First-principles data

| Compound | Symmetry | Case | Functional | Remark | Result |
|---|---|---|---|---|---|
| Ti₄WAl₂C₃ | R3m | V_W× center, 40-atom supercell | DFT (PBEsol) | - | DOS within ~0.4 eV of EF 0.361 states/eV per atom |
| LaScC | Pmmn | - | N12 | - | DOS within ~0.4 eV of EF 1.026 states/eV per atom |
| Cr₂Rh | Fd3̄m | - | hybrid DFT (HSE06) | - | DOS within ~0.4 eV of EF 0.518 states/eV per atom |
| TiVSi₄ | C2/m | Vac_V× center, 36-atom supercell | DFT-LDA | - | DOS within ~0.4 eV of EF 0.402 states/eV per atom |
| Ta₂RhC | R3̄m | Mo_Ta center, 1/14 substitution | DFT (r2SCAN) | - | DOS within ~0.4 eV of EF 0.519 states/eV per atom |
| TiNb₆Ga | Amm2 | Hf_Ti center, 1/4 substitution | HISS | - | DOS within ~0.4 eV of EF 0.794 states/eV per atom |
| Sc₄O | Pm3̄m | - | DFT (PBEsol) | - | DOS within ~0.4 eV of EF 1.368 states/eV per atom |
| beta-Cr2N | P-31m | - | rev-vdW-DF2 | - | DOS within ~0.4 eV of EF 1.083 states/eV per atom |
| ordered Cs₀.₇₅K₀.₂₅AgF₃ | P422 | - | DFT-LDA | - | DOS within ~0.4 eV of EF 0.258 states/eV per atom |
| NbWMoS₆ | P3m1 | Sb_S center (site 1 of 6), 1/24 substitution | rVV10 | - | DOS within ~0.4 eV of EF 0.252 states/eV per atom |
| Ti₂VCN₂ | I4mm | P_C center, 1/5 substitution | PBEsol+U | - | DOS within ~0.4 eV of EF 0.502 states/eV per atom |
| ordered Ga₀.₈Al₀.₂As₀.₂Sb₀.₈ | R3m | Cd_Al center, 1/4 substitution | DFT (PBEsol) | - | DOS within ~0.4 eV of EF 0.136 states/eV per atom |
| Y₃ZrIr₈ | Cm | V_Y× center (next to 12 Ir, 1 Y and 3 Zr), 36-atom supercell | HSE12s | doubtful: the average over energy may be far from the value at the Fermi level itself, and can even change the other way | DOS within ~0.4 eV of EF 0.589 states/eV per atom |
| TiVAl₂ | P4/mmm | Sc_Ti center, 1/9 substitution | HSE12s | - | DOS within ~0.4 eV of EF 0.406 states/eV per atom |
| La₈As₄PSe₃ | R3̄m | Sr_La center (next to 3 As and 3 Se), 1/16 substitution | r2SCAN+D3(BJ)-ATM+SOC | - | DOS within ~0.4 eV of EF 0.317 states/eV per atom |
| ScNbPd₆ | P4/mmm | Nb_Sc× center, 32-atom supercell | rMS-RPBEl | - | DOS within ~0.4 eV of EF 0.721 states/eV per atom |
| 6H-perovskite Ba₃LaRu₂O₉ | - | V_Ru× center, 30-atom supercell | DFT (PBEsol) | - | DOS within ~0.4 eV of EF 0.400 states/eV per atom; spin polarisation in the vicinity of the Fermi level 33.03 %; M_tot per cell 3.982 Bohr magnetons; max. atomic spin moment ms 0.980 Bohr magnetons |
| Sc₂CoP | Amm2 | - | DFT (PBEsol) | - | DOS within ~0.4 eV of EF 0.709 states/eV per atom; shear modulus (VRH average) 62.67 GPa; Hill Young's modulus EH 159.6 GPa; isotropic Poisson ratio (VRH) 0.273; longitudinal sound speed in the polycrystalline material 6.558 km s⁻¹; S-wave velocity of the polycrystalline material 3.663 km s⁻¹ |
| D019 MoCo₃ | - | - | DFT (PBEsol) | - | DOS within ~0.4 eV of EF 0.910 states/eV per atom; spin polarisation in the vicinity of the Fermi level -2.07 %; max. atomic spin moment ms 0.314 Bohr magnetons |
| ordered Mg₀.₅Zn₁.₅Y | P3̄m1 | Sr_Y center (site 3 of 3), 1/12 substitution | DFT (r2SCAN) | - | DOS within ~0.4 eV of EF 0.472 states/eV per atom |
| In₂GaTe₂Se | C2 | I_Se center, 1/5 substitution | BEEF-vdW | - | DOS within ~0.4 eV of EF 0.398 states/eV per atom |
| LaCuZnGa2 | I-4m2 | neutral Cu vacancy, 25-atom cell | DFT (PBEsol) | - | DOS within ~0.4 eV of EF 0.466 states/eV per atom |
| Y₆Ge₂As₃Se | P1̄ | - | hybrid DFT (HSE06) | - | DOS within ~0.4 eV of EF 0.267 states/eV per atom |
| NbVMo₂B₄ | Amm2 | C_B center (site 1 of 3), 1/12 substitution | r2SCAN+SOC | - | DOS within ~0.4 eV of EF 0.412 states/eV per atom |
| TiIrSi | P-6m2 | - | hybrid DFT (HSE06) | - | DOS within ~0.4 eV of EF 0.507 states/eV per atom; shear modulus (VRH average) 96.10 GPa; Hill Young's modulus EH 253.6 GPa; elastic stiffness constant C11 435.4 GPa; elastic stiffness constant C12 254.9 GPa; elastic stiffness constant C13 101.2 GPa |
| NbRh4Al5 | P4/mmm | - | DFT (PBEsol) | - | DOS within ~0.4 eV of EF 0.353 states/eV per atom |
| Ag₅Zn₂Ga₄ | P1̄ | V_Ag× center (site 2 of 3), 33-atom supercell | DFT (PBEsol) | - | DOS within ~0.4 eV of EF 0.274 states/eV per atom |
| Ag₂Al | P6̄2m | - | HSE12s | - | DOS within ~0.4 eV of EF 0.240 states/eV per atom |
| Sc₂TiZnN | P4/mmm | Hᵢ× center, 30-atom supercell | hybrid DFT (HSE06) | - | DOS within ~0.4 eV of EF 0.351 states/eV per atom |
| NbRhP | Pnma | - | AM05 | - | DOS within ~0.4 eV of EF 0.627 states/eV per atom |
| ScCoTiSi2 | C2/m | neutral Sc-on-Ti antisite, 30-atom cell | hybrid DFT (HSE06) | - | DOS within ~0.4 eV of EF 0.363 states/eV per atom |
| IrGe₄ | C2/c | - | r2SCAN+SOC | - | DOS within ~0.4 eV of EF 0.306 states/eV per atom |